{"compound": "reaction chd* → cyclo[CH2CHCHCHCHCH]* + H* on Si/Ti-terminated C54-TiSi2(131) (axes a < b < c)", "system": "chd: 1,3-cyclohexadiene", "method": "RPBE//rev-vdW-DF2", "activation energy from the adsorbed reactant [eV]": 0.71, "transition-state energy relative to the gas-phase reactant [eV]": 0.28}
{"compound": "monoclinic ZrO₂", "space_group": "P2₁/c", "system": "Ga-for-Zr substitution complexed with a Ta-for-Zr substitution, charge -1, spin 1/2, about C1 symmetry, nucleus: Zr with 7 O at 2.06 to 2.33 Å, 3.27 Å from the atom with the most spin", "method": "r2SCAN on HSE06 geometries", "remark": "hardly checked against measurements for such a metal; the isotropic part is numerically unsure by about 3 MHz; the isotropic part lacks core polarization; in a test radical the isotropic part was over 25% off the all-electron value", "⁹¹Zr isotropic hyperfine coupling constant [MHz]": 15.1}
{"compound": "Cu", "space_group": "Fm3̄m", "system": "substitutional Mn-Ru pair (both on Cu sites), 108-site supercell, pair separation 3.57 Å, lattice-site separation 3.57 Å, 4 common host neighbors", "method": "r2SCAN", "remark": "this method missed its lab check on indium's pairs in Cu and Ag", "binding energy of the complex (positive if association is favoured) [eV]": 0.051}
{"compound": "amorphous In-Ga oxide (In:Ga = 2:1)", "system": "O atom (bonded to 2 In and 1 Ga; 3.47 Å from the defect) at interstitial H (charge -1; as a hydroxyl; nearest metals In at 2.1 Å, In at 2.4 Å, In at 2.4 Å, In at 2.7 Å and In at 2.8 Å)", "method": "LAK on r2SCAN geometries", "remark": "such values missed their lab check; a learned potential made the glass; the structure isn't a minimum in HSE06; it may ionize in a larger cell; metals trap two of the electrons, and in HSE06 such forms are almost never as stable as charge +1", "¹⁷O QCC (C_Q) [MHz]": 4.49}
{"compound": "protonolysis reaction MoF₆ + CH₃C(O)OH → Mo(CH₃C(O)O)F₅ + HF in the gas phase", "method": "ωB97M-V//ωB97X-D3(BJ)", "remark": "this method missed its lab check on transition metals' reaction enthalpies", "ΔH_rxn at 298 K [kJ mol⁻¹]": 32.7, "free enthalpy of reaction Δ_rG at 100 °C and 1 bar [kJ mol⁻¹]": 33.8, "free enthalpy of reaction Δ_rG at 200 °C and 1 bar [kJ mol⁻¹]": 34.3, "free enthalpy of reaction Δ_rG at 300 °C and 1 bar [kJ mol⁻¹]": 34.7, "free enthalpy of reaction Δ_rG at 400 °C and 1 bar [kJ mol⁻¹]": 35.0}
{"compound": "C on Si's site near the interface of SiO2 on 4H-SiC(1-100)", "system": "1.3 Å into the amorphous SiO2 from interface 1, at a site bonded to 4 O", "method": "r2SCAN", "remark": "one site in one model; one charge is only metastable; the same calculation in HSE06 missed its lab check", "+1/0 trap level above the valence band edge of 4H-SiC [eV]": -0.59}
{"compound": "α-cristobalite SiO₂(101) with a single-silanol density of 4.9 nm⁻²", "system": "gain peak (mostly the scissor of CH2 bonded to C and Mo) in the infrared difference spectrum (after less before, reacting groups only, field normal to the surface, 20 cm-1 line width) of the step O-MoCl4* + AlEt3 → O-MoEtCl3* + AlEt2Cl (earlier: MoCl5 binds at O-H and loses Cl as HCl), simulation cell of 1.6 nm²", "method": "r2SCAN+rVV10", "remark": "such values missed their lab check in r2SCAN+rVV10; the product may have lower forms", "wave number (harmonic) [cm⁻¹]": 1430}
{"compound": "pristine Al(111)", "system": "ordered monolayer of the thiol C18H38S (R-SH → RS* + ½ H2, R = octadecyl), grafting density 4.15 molecules/nm², 2 per simulation cell", "method": "rev-vdW-DF2", "remark": "this kind of calculation missed its lab check; such changes were mostly too negative; a thicker slab binds a little more weakly", "work-function modification Δϕ due to the coating [eV]": -0.95}
{"compound": "amorphous 2:1:3 indium-gallium-zinc oxide", "system": "O atom (bonded to 2 In, 1 Ga and 1 Zn; to 2 In, 1 Ga and 2 Zn without the defect; 2.90 Å from the defect) at an O vacancy (charge 0; the missing O was bonded to 3 In and 1 Zn; nearest metals Zn at 1.9 Å, In at 1.9 Å, In at 2.1 Å, In at 2.3 Å and Ga at 3.3 Å)", "method": "r2SCAN", "remark": "not checked against measurements; a learned potential made the glass; with the core hole its sign may differ", "initial-state ΔBE(O 1s) vs. the O mean in the defect-free film [eV]": 0.27, "defect-induced initial-state shift in the O 1s binding energy of the same atom [eV]": 0.14}
{"compound": "hydroxylated wurtzite ZnO(0001), with 5.6 bridging OH per nm²", "system": "surface Zn atom (bonded to 4 O; 1.3 Å below the adsorbate-free surface's top heavy atom; one of 2 alike) beside intact adsorbed BF3, coverage 0.92 per nm²", "method": "r2SCAN ΔSCF on r2SCAN+rVV10 geometries", "remark": "its lab check passed, but had no case like this; the slab has an unscreened polarization field; a bond of the surface opens", "core-hole screening contribution to the Zn 2p3/2 BE shift relative to the substrate signal [eV]": 0.26}
{"compound": "diffusion of subsurface F toward the Ru(101̄1) surface", "system": "fluorine at 1.5 atoms per nm², moving from its lowest energy minimum at depths of 2.15 to 4.3 Å to its lowest at depths up to 2.15 Å", "method": "rev-vdW-DF2 + harmonic transition-state theory", "remark": "not checked against measurements; metastable, as a structure with a displaced host atom lies lower; the saddle leads to a state with a displaced host atom", "log₁₀(k/s⁻¹) at 200 °C": 6.6, "log₁₀(k/s⁻¹) at 300 °C": 7.8, "log₁₀(k/s⁻¹) at 400 °C": 8.6}
{"compound": "rearranged form of bare monoclinic HfO2(001), then modified (O replaced by 2 Cl: 0.9 per nm²)", "system": "recoil ejection of Cl from the surface, kick along the outward normal to the Cl atom, which has 1 Cl-Hf bond to the surface and is outermost, 1.06 nm² cell at 0 K, one trajectory after a recoil of 6.837 eV", "method": "r2SCAN molecular dynamics", "remark": "the fragment may still share charge with the slab where its flight was stopped", "kinetic energy of the chlorine atom's motion normal to the surface at 82.98 fs into the trajectory [eV]": 1.65}
{"compound": "β-Si₃N₄(0001) terminated with 6.0 NH₂ and 6.0 NH groups per nm²", "system": "reaction N-SiH2(NMe2)* + NH3 → N-SiH2(NH2)* + HNMe2 (co-reactant's ligand exchange; following N-H* + SiH2(NMe2)2 → N-SiH2(NMe2)* + HNMe2; the grafted Si is bonded to one NH of the surface), simulation cell of area 1.50 nm²", "method": "r2SCAN+rVV10", "remark": "this method missed its lab check on barriers", "activation energy from the adsorbed state [eV]": 1.40, "energy of the transition state with respect to the infinitely separated reactants [eV]": 1.13, "ΔE‡_rev (adsorbed products → TS) [eV]": 1.25}
{"compound": "amorphous In-Zn oxide (In:Zn = 5:1)", "system": "O atom (bonded to 2 In and 1 Zn at 1.93 to 2.14 Å), defect-free, quenched sample 3", "method": "r2SCAN with semicore states", "remark": "such values missed their lab check; a learned potential made the glass", "¹⁷O QCC (C_Q) [MHz]": 4.54}
{"compound": "Y- and V-codoped o-HfO₂ (Pca2₁), Y at 9.38% and V at 9.38% of the cation sublattice", "system": "σ = 0, single SQS configuration, Hf₂₆Y₃V₃O₆₄", "method": "r2SCAN+rVV10", "remark": "not checked against measurements", "cell length a [Å]": 5.301, "cell length b [Å]": 5.017, "c-axis length [Å]": 5.068}
{"compound": "gaseous NiHCl", "system": "name: chlorohydridonickel", "method": "binary-encounter-Bethe (BEB) theory on G0W0 levels//ωB97X-D3(BJ)", "remark": "not checked against measurements", "electron collisional ionisation rate coefficient in a Maxwellian plasma with kT_e = 2 eV [m³/s]": 1.5e-16, "electron collisional ionisation rate coefficient in a Maxwellian plasma with kT_e = 3 eV [m³/s]": 1.4e-15, "electron collisional ionisation rate coefficient in a Maxwellian plasma with kT_e = 5 eV [m³/s]": 9.4e-15, "electron collisional ionisation rate coefficient in a Maxwellian plasma with kT_e = 10 eV [m³/s]": 4.9e-14}